DFT results

According to GGA-PBEsol, a cluster of 3 silver atoms on a silanized, (101)-oriented α-cristobalite SiO2 substrate with 2.4 trimethylsilyloxy and 2.4 OH groups per square nanometre (adsorbed without reacting with the surface) (remark: the same calculation in r2SCAN+rVV10 missed its lab check; may include a change of the surface itself; an atom lies within the surface; the flat form isn't level) has an energy change on going from the flat-lying to the heaped or upright form of -0.14 eV.

According to RPBE, 6-atom Pt cluster on the Rh(111) surface (adsorbed without reacting with the surface) (remark: the same calculation in r2SCAN+rVV10 missed its lab check; a larger cell may hold a lower, longer shape) has an energy change on going from the flat-lying to the heaped or upright form of 1.11 eV.

At the HSE06+D3(BJ)//r2SCAN+rVV10 level, a 2-atom Re cluster on hydroxylated α-Al2O3(0001), with 15.3 bridging OH per nm² (adsorbed without reacting with the surface) (remark: the same calculation in r2SCAN+rVV10 missed its lab check; may include a change of the surface itself; the flat form isn't level) shows an energy change on going from the flat-lying to the heaped or upright form of -0.17 eV.

At the GGA-PBEsol level, the clean MgO(100) surface with an adsorbed Nb_5 cluster (adsorbed without reacting with the surface) (remark: the same calculation in r2SCAN+rVV10 missed its lab check; the flat form isn't level) shows an energy change on going from the flat-lying to the heaped or upright form of -1.07 eV.

According to rev-vdW-DF2, a 6-atom Mn cluster on monolayer MoSe2 (unreacted with the surface) (remark: the same calculation in r2SCAN+rVV10 missed its lab check; its magnetic state differs between methods; the flat form isn't level) has an energy change on going from the flat-lying to the heaped or upright form of -0.99 eV.

At the r2SCAN+rVV10 level, ZnO(10-10)-supported Sb_3 (clean surface, wurtzite phase) (adsorbed without reacting with the surface) (remark: this method missed its lab check) shows an energy change on going from the flat-lying to the heaped or upright form of 0.91 eV.

According to GGA-PBEsol, the clean GaAs(110) surface with an adsorbed Bi_5 cluster (adsorbed without reacting with the surface) (remark: the same calculation in r2SCAN+rVV10 missed its lab check; the flat form isn't level) has an energy change on going from the flat-lying to the heaped or upright form of -0.16 eV.

According to RPBE, the clean TiC(100) surface with an adsorbed Al_5 cluster (adsorbed without reacting with the surface) (remark: the same calculation in r2SCAN+rVV10 missed its lab check; a larger cell may hold a lower, longer shape) has an energy change on going from the flat-lying to the heaped or upright form of 0.65 eV.